formula, space group, theory, remark, net spin moment [Bohr magnetons per atom]
fcc Ac, -, r2SCAN meta-GGA, -, 0.00
AlCd16Bi7Sb8O48, "R3, #146", r2SCANh, -, 0.00
CeSbSe, "P4/nmm, #129", r2SCAN+rVV10, the magnetic order is undecided, 0.32
Ag5Na, "P6/mmm, #191", r2SCAN meta-GGA, -, 0.00
ordered Mg0.4Cd0.2Zn0.4Se, "Imm2, #44", r2SCAN+rVV10, -, 0.00
In2NiO4, "Imma, #74", HSE06 hybrid DFT, -, 0.00
Cu2GeTeS2, "Cc, #9", HSE06 hybrid DFT, -, 0.00
Ti5CaO11, "P2_1/c, #14", r2SCAN meta-GGA, -, 0.00
CoNi12Ge3, P4/mmm, r2SCAN meta-GGA, the magnetic order is undecided, 0.34
Ag4HgSi2S7, Cc, r2SCAN meta-GGA, -, 0.00
Ti2Cd, I4/mmm, r2SCAN meta-GGA, -, 0.00
RhHf7O16, P1, r2SCAN meta-GGA, the magnetic order is undecided, 0.04